With ωB97X-D3(BJ), we obtain for the gas-phase abstraction Ir(EtCp)(cod) + H → Ir(cyclo[C(CHCH3)CHCHCHCH])(cod) + H2 (cod: 1,5-cyclooctadiene) an Ir Hirshfeld charge (first product) of 0.19 e, an interatomic distance for the second product's new H-H bond of 0.76 Å and a bond order (Mayer) of the H-H bond created in the second product of 1.00. Calculations on the gas-phase abstraction Ir(EtCp)(chd) + OH → Ir(cyclo[C(CHCH3)CHCHCHCH])(chd) + H2O (chd: 1,3-cyclohexadiene) with ωB97X-D3(BJ) yield an Ir Hirshfeld charge (first product) of 0.16 e, a r(O–H) for the bond formed in the second product of 0.96 Å, a MBO of the newly formed O–H bond in product 2 of 1.00 and a Hirshfeld partial charge q(O) in the second product of -0.33 e. Calculations on the gas-phase abstraction Ir(MeCp)(cod) + OH → Ir(cyclo[C(CH2)CHCHCHCH])(cod) + H2O (cod: 1,5-cyclooctadiene) with ωB97X-D3(BJ) yield an Ir Hirshfeld charge (first product) of 0.20 e, a r(O–H) for the bond formed in the second product of 0.96 Å, a MBO of the newly formed O–H bond in product 2 of 1.00 and a Hirshfeld partial charge q(O) in the second product of -0.33 e.